Calculations on Pca2_1 HfO2:(Al,Ti) with 12.5% Al and 6.25% Ti on the cation sublattice and 3.12% charge-compensating V_O on the O sublattice (stress-free, Hf26Al4Ti2O62 SQS supercell, one configuration) with HSE06 on r2SCAN+rVV10 geometries (remark: not checked against measurements; the polar phase is strongly distorted) yield a calculated energy band gap (counting any defect levels) of 4.49 eV.
With r2SCAN+rVV10, we obtain for the band of the O-H stretch of hydrogen-bonded OH bonded to two Al (mixed with the O-H stretch of weakly hydrogen-bonded OH bonded to two Al; the highest in wavenumber of 3 such; one mode per cell) at the reacting site after the step O-H* + SiMe3Cl → O-SiMe3* + HCl on hydroxylated α-Al2O3(0001) with a bridging OH density of 15.3 nm⁻² (1.4 nm² per periodic cell) (remark: not checked against measurements; the product may have lower forms) an IR intensity per cell with the field normal to the surface of 50 km/mol.
Calculations on the reaction Mo(CH2CHCH2)Cp(CO)2(g) + 4 HCHO(g) → Mo(s) + 4 C2H2(g) + 6 CO(g) + 5 H2(g) with ωB97M(2) with measured sublimation enthalpies (remark: the same calculation in ωB97M-V missed its lab check) yield a reaction enthalpy at 298 K of 9.23 eV.
With rev-vdW-DF2, we obtain for CF adsorbed on Ru(0001) a total net Bader charge summed over the adsorbate atoms of -0.51 e, an adsorbate-induced work function change, one adsorbate per 1.02 nm² of 0.15 eV and a wavenumber of the stiffest harmonic adsorbate mode of 1073 cm⁻¹.
Calculations on gaseous OsO (name: osmium monoxide) with CCSD(T)//ωB97X-D3(BJ) (remark: a ground state's spin is unsure; lacks the spin-orbit correction) yield an IE_v of 9.09 eV.
Calculations on gaseous Hf(OMe)3(SMe)⁻ (doublet, anion of: (methanethiolato)trimethoxohafnium) with ωB97X-D3(BJ) (remark: the ion is at best metastable) yield a zero-point energy correction of 4.409 eV.
Calculations on the gas-phase ion-pair formation e⁻ + Nb(NMe2)4 → Nb(NMe2)3⁺ + NMe2⁻ + e⁻ with B2GP-PLYP-D3(BJ)//ωB97X-D3(BJ) (remark: not checked against measurements) yield a thermodynamic threshold (T = 0 K) of 8.11 eV.
Calculations on tetragonal (P42/nmc) HfO2 with Y on 12.5% of the cation sites and compensating vacancies on 3.12% of the O sites (stress-free, one quasi-random Hf28Y4O62 cell) with r2SCAN+rVV10 (remark: the tetragonal cell is distorted, and is tetragonal only on average; the cell is held, and may deform if free) yield a mean BEC of Y of 3.95 e, a mean BEC of Hf of 5.19 e and a mean BEC of O of -2.60 e.
Calculations on the gas-phase dissociative ionization e⁻ + SnMe3(SiCl3) → SnMe2(SiCl3)⁺ + CH3 + 2 e⁻ with r2SCAN-D4//ωB97X-D3(BJ) (remark: not checked against measurements) yield a thermodynamic threshold (T = 0 K) of 9.48 eV.
Calculations on Ca5Pd6Ge6 (No. 229) (at the r2SCAN equilibrium geometry) with HSE06 + Boltzmann transport with a constant mean free path (remark: not checked against measurements) yield a three-axis average of the transverse orbital MR at a field-mean free path product of 100 T nm of 2.5 %, a three-axis average of the transverse orbital MR at a field-mean free path product of 1000 T nm of 57 %, an orbital Δρ_∥/ρ_0 averaged over three axes at Bℓ = 100 T·nm of 1.3 % and an orbital Δρ_∥/ρ_0 averaged over three axes at Bℓ = 1000 T·nm of 14 %.
With transition-state theory with Eckart tunneling on ωB97M-V//ωB97X-D3(BJ), we obtain for the protonolysis reaction MoOF4(g) + HI(g) → MoOF3I(g) + HF(g) (remark: this method missed its lab check on rates; part of the path wasn't followed, so the barrier may be higher) a log10 rate constant (cm3 molecule-1 s-1, 100 °C, high-P limit) of -21.8, a log10 rate constant (cm3 molecule-1 s-1, 200 °C, high-P limit) of -20.0, a log10 rate constant (cm3 molecule-1 s-1, 300 °C, high-P limit) of -18.7 and a log10 rate constant (cm3 molecule-1 s-1, 400 °C, high-P limit) of -17.8.
Calculations on the reaction O-H* + O-Hf(OMe)3* → (O)2Hf(OMe)2* + MeOH (later ligand exchange; following O-H* + Hf(OMe)4 → O-Hf(OMe)3* + MeOH; the grafted Hf is bonded to one O and two OH of the surface) on a-SiO2 with 4.1 OH/nm² (in-plane supercell area 1.45 nm²) with rev-vdW-DF2//r2SCAN+rVV10 (remark: not checked against measurements; one patch of a glass that a learned potential made) yield a net reaction energy to the desorbed, separated products of 0.53 eV, a ΔE(ads. products), pre-desorption reaction energy of -0.09 eV and a product desorption energy of 0.62 eV.
Calculations on B2H6 adsorbed on Si(100)-(2×1):Cl with one Cl per dimer atom (in-plane cell area 1.18 nm²) with HSE06-D3(BJ)//r2SCAN+rVV10 (remark: not checked against measurements) yield a molecular adsorption energy, E(surface + molecule) − E(surface) − E(molecule) of -0.20 eV.
Calculations on the Te + Tl system (two neutral atoms in free space) (lowest-energy electronic state found) with scalar-relativistic r2SCAN yield an ε_HOMO(R = 0.4 Å) of -4.32 eV, an ε_HOMO(R = 0.45 Å) of -3.96 eV, an ε_HOMO(R = 0.5 Å) of -3.75 eV, an ε_HOMO(R = 0.6 Å) of -4.27 eV, an ε_HOMO(R = 0.7 Å) of -1.86 eV and an ε_HOMO(R = 0.8 Å) of -1.72 eV.
Calculations on the breakup of the free negative ion MoBr(CO)⁻ into Mo(CO) and Br⁻ fragments with ωB97M-V//ωB97X-D3(BJ) (remark: not checked against measurements) yield a dissociation energy D_0 of 2.39 eV.
With rev-vdW-DF2, we obtain for AlCp adsorbed on Al/Co-terminated CoAl(110) a minimum adsorbate–surface Al–Co distance of 2.39 angstrom, a shortest bond between an Al atom of the adsorbate and an Al atom of the surface of 2.80 angstrom, a maximum Al-C bond length within the adsorbate of 2.26 angstrom and a longest C-C bond length in the adsorbate of 1.43 angstrom.
With r2SCAN+rVV10, we obtain for the removal of one surface atom as HfF4(g) on initially bare monoclinic HfO2(-111), after replacing 3.1 O per nm² by 2 F each (1.31 nm² cell) (remark: not checked against measurements; an upper bound) an energy required for removal at the least strongly held site found, any ligands being taken from the surface of 7.02 eV.
With HSE06, we obtain for substitutional Cl on the O site in amorphous Ga-Zn-O (Ga:Zn = 1:1) (3-fold O site, pre-defect distances 1.83/1.88 Å to Ga and 1.99 Å to Zn) (remark: a learned potential made the glass; not checked against measurements; one site in one model; includes a lasting rearrangement of the glass) a (1+/1-) CTL below the CBM of -0.05 eV.
Calculations on Si-doped layered hexagonal GaN with charge-compensating cation vacancies (Si on 18.8%, vacancies on 6.25% of cation sites), layers held flat (stress-free, Ga36Si9N48 SQS supercell, one configuration) with LDA (remark: not checked against measurements) yield an a of 3.218 angstrom and a unit-cell dimension along the c axis of 4.622 angstrom.
Calculations on gaseous SiH(NMe2)2 (name: bis(dimethylamido)hydridosilicon) with binary-encounter-Bethe (BEB) theory on Hartree-Fock orbitals with an ωB97M-V threshold (remark: not checked against measurements) yield a Maxwellian electron-impact ionization rate coefficient at T_e = 2 eV of 9.8e-16 m³/s, a Maxwellian electron-impact ionization rate coefficient at T_e = 3 eV of 5.3e-15 m³/s, a Maxwellian electron-impact ionization rate coefficient at T_e = 5 eV of 2.8e-14 m³/s and a Maxwellian electron-impact ionization rate coefficient at T_e = 10 eV of 1.3e-13 m³/s.
Calculations on the Ti + Ni system (two neutral atoms in free space) (for the lowest-energy unrestricted determinant found) with scalar-relativistic r2SCAN yield a S² expectation value at an internuclear distance of 0.5 Å of 2.01, a S² expectation value at an internuclear distance of 0.6 Å of 2.01, a S² expectation value at an internuclear distance of 0.7 Å of 2.02, a S² expectation value at an internuclear distance of 0.8 Å of 2.02, a S² expectation value at an internuclear distance of 0.9 Å of 2.03 and a S² expectation value at an internuclear distance of 1 Å of 2.03.
Calculations on a carbon substitutional on nitrogen in 2H-AlN with r2SCAN with HSE06 band edges (remark: this method missed its lab check on levels) yield a zero-phonon line for electron capture in charge state 0 of 3.72 eV, a d_FC (electron capture, initial charge state 0) of 0.64 eV, a ⟨ħω⟩ (e⁻ capture, initial q = 0) of 83 meV, a lower limit on the Huang–Rhys factor for electron capture by a center of charge 0 of 7.7, a classical energy barrier to non-radiative electron capture by the defect in charge state 0 of 3.72 eV and a photoluminescence linewidth at 300 K for recombination of a conduction-band electron with the defect in charge state 0 of 0.56 eV.
Calculations on an additional H atom in a-WSi2 (in one cell, at the highest saddle of the easiest endless path, with nearby atoms W 1.82, W 1.85, Si 2.01, Si 2.05 Å away, without zero-point energy) with RPBE on rescaled r2SCAN geometries (remark: not checked against measurements; a cell of the glass isn't fully settled; for H in metallic glasses such barriers are mostly above the measured ones; a learned potential made the glass) yield an E_a for permeation from H2(g) per atom of 1.12 eV and a diffusion activation energy of 0.90 eV.
With r²SCAN, we obtain for a Ga atom (bonded to 4 O at 1.81 to 1.90 Å) (the lower in coupling of 2 such) in amorphous In-Ga-Zn oxide (In:Ga:Zn = 1:3:2) (defect-free, quenched sample 2) (remark: such values missed their lab check; a learned potential made the glass) a ⁷¹Ga QCC (C_Q) of -10.9 MHz and an EFG asymmetry parameter η of 0.82.
Calculations on interstitial iridium in 4H-SiC (total magnetic moment 0 μB for q = +3 and 1 μB for q = +2) with DD-r2SCAN (remark: one charge is never the lowest (negative U); such values missed their lab check) yield a Franck–Condon shift d_FC in charge state +3, from the geometry of charge state +2 of 0.55 eV, a S_HR in charge state +3, from the geometry of charge state +2 of 9.9, an effective phonon energy ħΩ in charge state +3, along the +3/+2 configuration coordinate of 50 meV, a Franck–Condon shift d_FC in charge state +2, from the geometry of charge state +3 of 0.40 eV, a S_HR in charge state +2, from the geometry of charge state +3 of 8.3 and an effective phonon energy ħΩ in charge state +2, along the +3/+2 configuration coordinate of 41 meV.
Calculations on the gas-phase reaction Mo(CO)5 + SiH3NHSiH3 → MoH(N(SiH3)2)(CO)5 (second reactant: a molecular model of an imide bridge; surface modeled: silicon nitride) with ωB97X-D3(BJ) yield a Hirshfeld charge q_Mo in reactant 1 of 0.27 e, a R_H–N (reacting bond in reactant 2) of 1.01 angstrom and a Mayer bond order of the reacting H-N bond in the second reactant of 0.91.
With ωB97M-V//ωB97X-D3(BJ), we obtain for the gas-phase dissociation SeH(OEt) → Se(OEt) + H (remark: not checked against measurements) a bond dissociation energy at 0 K of 2.93 eV.
Calculations on an isolated pair of neutral Nb and Mo atoms (lowest electronic state found, head-on collision, by centre-of-mass energy) with scalar-relativistic CCSD(T) (remark: not checked against measurements; less sure, as one determinant describes the pair poorly) yield a r_min at 1 eV of 1.603 angstrom, a r_min at 3 eV of 1.561 angstrom and a r_min at 10 eV of 1.465 angstrom.
With LDA, we obtain for antipolar orthorhombic (Pbca) ZrO2 with Al on 6.25% of the cation sites and Ta on 6.25% of the cation sites (stress-free, one quasi-random Zr28Al2Ta2O64 cell) (remark: not checked against measurements) a smallest pseudocubic lattice constant of 4.952 angstrom, a second-longest pseudocubic lattice parameter of 5.003 angstrom and a pseudocubic long-axis length of 5.178 angstrom.
Calculations on gaseous CHF2CF2CHF2 (name: 1,1,2,2,3,3-hexafluoropropane) with ωB97M-V//ωB97X-D3(BJ) (remark: not checked against measurements; spin-contaminated; the ion is at best metastable) yield an anion VDE (anion is a weakly bound complex of fragments) of 4.90 eV.
Calculations on an O atom (of a hydroxyl; neighbours Ga at 1.88 Å (which has 4 O), Ga at 2.12 Å (5 O), In at 2.39 Å (6 O); H at 0.999 Å; 1.0 Å from the defect) at interstitial H (charge +1; as a hydroxyl; nearest metals Ga at 2.3 Å, Ga at 2.3 Å, Ga at 2.5 Å, Ga at 2.9 Å and In at 3.2 Å) in a-InGaO (In:Ga = 1:1) with r2SCAN with a full core hole (remark: such values missed their lab check; a learned potential made the glass) yield an oxygen K-edge absorption threshold shift ΔE relative to the same atom in the absence of the defect of 1.36 eV and a ΔE_centroid (O K-edge XAS, relative to the same atom without the defect) of 0.89 eV.
Calculations on the recoil ejection of GeH from the surface of H-Ge(111) with one Ge-H bond on each topmost Ge atom (GeH recoiling as a unit along the outward normal, bound to the surface by 3 Ge–Ge bonds, its Ge initially 1.55 Å below the uppermost atom, 1.25 nm² supercell at 0 K) with r²SCAN yield a mean length of its Ge-Ge bonds to the surface (before the kick) of 2.44 Å, a Ge-H bond length within the group (before the kick) of 1.55 Å and a sum of Bader charges over the group's atoms prior to recoil of 0.00 e.